First-principles data

Calculations on the dilute limit of Cu doping in CaPtAl (Pnma) with r2SCAN (remark: it replaces Pt) yield a solution energy at the solubility limit of 0.12 eV and a volume change of the host lattice of 0.5 Å³ per solute atom.
Calculations on the dilute limit of Si doping in α-Nb2C (Pnma) with r2SCAN (remark: it replaces C) yield a solution energy at the solubility limit of 3.20 eV and a volume change of the host lattice of 11.4 Å³ per solute atom.
With r2SCAN, we obtain for dilute scandium replacing titanium in cubic TiC a solution energy at the solubility limit of 0.56 eV and a volume change of the host lattice of 4.3 Å³ per solute atom.
With r2SCAN, we obtain for a dilute Ta solute in EuZn2Ge2 (P4/nmm) (remark: it replaces Zn) a solution energy at the solubility limit of 1.06 eV, a volume change of the host lattice of 7.0 Å³ per solute atom and a solute magnetic moment of 0.2 Bohr magnetons.
Calculations on the dilute limit of Si doping in WRu7 (P-6m2) with r2SCAN (remark: it replaces Ru) yield a solution energy at the solubility limit of 0.76 eV and a volume change of the host lattice of -0.9 Å³ per solute atom.
Calculations on a dilute Bi solute in Cr2AlC MAX phase (P63/mmc) with r2SCAN (remark: it replaces Al) yield a solution energy at the solubility limit of 1.93 eV and a volume change of the host lattice of 9.4 Å³ per solute atom.
With r2SCAN, we obtain for the dilute limit of Ni doping in L12 TiAl3 (remark: it replaces Al) a solution energy at the solubility limit of -0.12 eV and a volume change of the host lattice of -7.1 Å³ per solute atom.
With r2SCAN, we obtain for the dilute limit of Zr doping in Mo5Ge3 (I4/mcm) (remark: it replaces Mo) a solution energy at the solubility limit of 0.25 eV and a volume change of the host lattice of 5.8 Å³ per solute atom.